Simulation summary

SevenNet-l3i5 (machine-learned potential) gives the Ta-Hf-Mo-Al compound TaHf2Mo3Al2 (C2, no. 5) a K_0 of 164 GPa.
SevenNet-0 (machine-learned potential) gives the Ca-Mg-In compound CaMgIn2 (Fm-3m, no. 225) a longitudinal sound velocity v_l (polycrystalline) of 2.974 km s⁻¹, a transverse wave speed c_T in a polycrystalline solid of 0.988 km s⁻¹ and an elastic-constant Debye temperature T_D of 112.9 K.
AM05 predicts that Cs2SN2 (R-3m, no. 166) has an average volume per atom of 28.6 Å^3/atom.
r²SCAN predicts that sodium magnesium copper selenide (NaMgCuSe2) (P2/c, no. 13) (remark: without LO-TO splitting) has a highest Γ-point phonon frequency of 335 cm-1.
PBEsol gives the Cu-Mg-Al compound Cu6MgAl (Fm-3m, no. 225) an average volume per atom of 12.3 Å^3/atom.
PBEsol gives CuO (P42/mmc) a ρ of 6.191 g cm⁻³, a mean distance to the closest neighbouring atom of 1.927 Å, a cell parameter a of 2.895 Å, a unit-cell edge length c of 5.090 Å and an average Cu-site bond length (4 nearest neighbors) of 1.927 Å. When CuO (tenorite, C2/c) is measured, the density is 6.4 g/cm³.
PET-OMat-S (machine-learned potential) predicts that silver copper gallium oxide (AgCuGa2O4) (P-6m2, no. 187) (-2.4% biaxial strain parallel to (0001)) has an average volume per atom of 11.5 Å^3/atom.
r²SCAN+SOC predicts that the Ta-Pt compound TaPt5 (Cmmm, no. 65) (under 2 GPa) has a N(E) within ~0.2 eV of E_F of 0.682 states/eV per atom.
PBEsol predicts that scandium hafnium titanium nitride (ScHfTi2N4) (P2/m, no. 10) has a N(E) within ~0.2 eV of E_F of 0.349 states/eV per atom, a Voigt–Reuss–Hill shear modulus of 185.1 GPa, an isotropic Young's modulus in the Voigt–Reuss–Hill (VRH) scheme of 451.7 GPa, a Poisson's ratio (Voigt–Reuss–Hill average) of 0.220, a longitudinal sound velocity v_l (polycrystalline) of 8.235 km s⁻¹ and a transverse wave speed c_T in a polycrystalline solid of 4.934 km s⁻¹.
HISS predicts that CaCo2SiGa (I4mm, no. 107) has a calculated energy gap of 0.00 eV.
r²SCAN predicts that ZnAlNO (Pca21) has a cell parameter a of 5.477 Å, a b of 6.311 Å, a unit-cell edge length c of 5.097 Å, a ρ of 4.613 g cm⁻³ and a mean distance to the closest neighbouring atom of 1.868 Å.
PBEsol predicts that YAgSn (F-43m) (remark: doubtful) has a resistivity ρ at 300 K of 42.3 micro-ohm cm.
HSE06 gives barium tin oxide (Ba3Sn2O7) (Cmmm, no. 65) (+1% biaxial strain parallel to (001)) a calculated energy gap of 3.36 eV.
PBEsol predicts that TiMoP2 (P-3m1) has a product of resistivity and electron mean free path in the ab plane of 15.89 10⁻¹⁶ Ω m² and a (ρλ)_c of 21.44 10⁻¹⁶ Ω m².
PBEsol predicts that BeZn4Se5 (I-4m2) has an average volume per atom of 21.2 Å^3/atom.
MACE-MPA-0 (machine-learned potential) gives the La-Au-Zn-Cd compound La2Au4Zn3Cd (C222, no. 21) a transverse wave speed c_T in a polycrystalline solid of 1.042 km s⁻¹ and an elastic-constant Debye temperature T_D of 126.1 K.